First-principles data

compound	case	method	remark	result
bcc Mo(110) / Ca-terminated CrB-type CaSi(010) junction	written bottom/top, 15:6 surface unit cells matched, mismatch strain up to 0.5%, each crystal twisted by 19° from the previous one (close-packed rows)	r²SCAN + Landauer transport	this method missed its lab check on sharp joins of pure metals; an idealized interface; may not be converged; sensitive to the cell, as the crystal has few channels; a lower structure may exist	areal resistance 9.65 fΩ m²; mean reflection coefficient for electrons arriving from the bottom Mo layer 93.3 %; mean reflection probability, electrons incident from upper CaSi 53.4 %; Landauer conductance per unit cross-sectional area 0.07606 ×10¹⁵ S/m²
isolated slab with 6 metal-atom layers built from bulk P21/c ZrO2 in the (001) orientation	pristine surfaces, ε_biaxial = -3%	r²SCAN+rVV10	not checked against measurements	mean surface M–(μ_2-O) bond distance 2.01 Å; ⟨q_Bader⟩ of surface O_2c -1.27 e; mean surface M–(μ_3-O) bond distance 2.07 Å; ⟨q_Bader⟩ of surface O_3c -1.29 e; mean surface M–(μ_4-O) bond distance 2.23 Å; ⟨q_Bader⟩ of surface O_4c -1.36 e